{"compound": "α-Mn-type Sc5Re24", "method": "DFT (r2SCAN)", "mean Bader charge (Sc) [e]": 1.57, "mean Bader charge (Re) [e]": -0.33}
{"compound": "F6 Ir1 Ra1", "space_group": "R-3, no. 148", "method": "DFT (r2SCAN)", "field gradient Vzz (Ra) [×10²¹ V/m²]": -9.57, "field gradient's asymmetry (Ra)": 0.50, "field gradient Vzz (F) [×10²¹ V/m²]": 17.5, "field gradient's asymmetry (F)": 0.18}